DFT results

hybrid DFT (HSE06) run on Cs2Rb8Cr11Te16 (cesium rubidium chromium telluride) (space group No. 8) finished: computed bandgap energy = 1.67 eV
r2SCAN+rVV10 run on Cs2AgTaTe4 (cesium silver tantalum telluride) (space group No. 5) finished: computed bandgap energy = 1.55 eV
r2SCAN+rVV10 run on C29H4 (space group No. 2) finished: computed bandgap energy = 0.09 eV
HSE06+D3 run on Sn3S5 (tin sulfide) (space group No. 160) finished: computed bandgap energy = 1.07 eV
hybrid DFT (HSE06) run on Ra2PbTiO6 (radium lead titanium oxide) (space group No. 194) finished: computed bandgap energy = 1.87 eV
r2SCAN+rVV10 run on intermetallic RuRh3In4 (space group No. 229) finished: computed bandgap energy = 0.00 eV
hybrid DFT (HSE06) run on TiSi39C40 (space group Pm) finished: computed bandgap energy = 2.35 eV
DFT (r2SCAN) run on BiGa2O6 (bismuth gallium oxide) (space group No. 136) finished: computed bandgap energy = 0.00 eV
DFT (r2SCAN) run on Tl2ZnTe2 (thallium zinc telluride) (space group No. 72) finished: computed bandgap energy = 0.66 eV
hybrid DFT (HSE06) run on BaLaThCu3Sb4 (space group No. 1) finished: computed bandgap energy = 0.53 eV
r2SCANh run on CdZnSi2As4 (space group No. 82) finished: computed bandgap energy = 1.83 eV
hybrid DFT (HSE06) run on ErBO3 (space group No. 167) (remark: 4f levels left out) finished: computed bandgap energy = 7.07 eV
DD-r2SCANH with spin-orbit coupling run on ZnGa2Te2Se2 (space group No. 5) finished: computed bandgap energy = 1.78 eV
hybrid DFT (HSE06) run on YRh(BO3)2 (space group No. 148) finished: computed bandgap energy = 3.83 eV
hybrid DFT (HSE06) run on Al3ReO8 (aluminum rhenium oxide) (space group No. 65) finished: computed bandgap energy = 2.10 eV
DD-r2SCANH with spin-orbit coupling run on SrCa7Sb8S16F8 (space group No. 1) finished: computed bandgap energy = 1.57 eV